* reconstructed adsorbate-free β-Si$_{3}$N$_{4}$(0001), one impact of a neutral 50 eV Ar atom, incident along the normal, on a line that passes 1.78 Å from N 0.8 Å below the top and 0.46 Å from Si 1.9 Å below the top, slab at 0 K, depths below the host's highest atom, negative above it: r2SCAN molecular dynamics (remark: one trajectory, not a mean) projectile depth d(t = 0.8 fs) -2.12 Å, projectile depth d(t = 5 fs) -1.47 Å, projectile depth d(t = 9.2 fs) -0.82 Å, projectile depth d(t = 13.5 fs) -0.17 Å, projectile depth d(t = 18.1 fs) 0.47 Å, projectile depth d(t = 20.3 fs) 0.71 Å
* F/Si(100)-(2×1) (two F per dimer, one on each atom), one impact of a neutral 15 eV Ar atom, incident along the normal, aimed at a point 0.1 Å from the middle of the widest gap between the top atoms, on a line that passes 1.89 Å from Si 1.2 Å below the top and 0.15 Å from Si 2.5 Å below the top, slab at 0 K, depths below the host's highest atom, negative above it: r2SCAN molecular dynamics (remark: one trajectory, not a mean) projectile depth d(t = 1.3 fs) -3.41 Å, projectile depth d(t = 8.9 fs) -2.76 Å, projectile depth d(t = 16.6 fs) -2.11 Å, projectile depth d(t = 24.2 fs) -1.46 Å, projectile depth d(t = 31.9 fs) -0.81 Å, projectile depth d(t = 39.9 fs) -0.16 Å
* uncovered Mo(110) substrate, one impact of a neutral 25 eV Xe atom, incident along the normal, aimed at a point 0.1 Å from the highest Mo atom, on a line that passes 0.10 Å from Mo at the top and 1.47 Å from Mo 2.1 Å below the top, slab at 0 K, depths below the host's highest atom, negative above it: r2SCAN molecular dynamics (remark: one trajectory, not a mean) projectile depth d(t = 1.3 fs) -4.57 Å, projectile depth d(t = 11.6 fs) -3.95 Å, projectile depth d(t = 22.3 fs) -3.30 Å, projectile depth d(t = 33 fs) -2.65 Å, projectile depth d(t = 44.2 fs) -2.01 Å, projectile depth d(t = 52.2 fs) -1.66 Å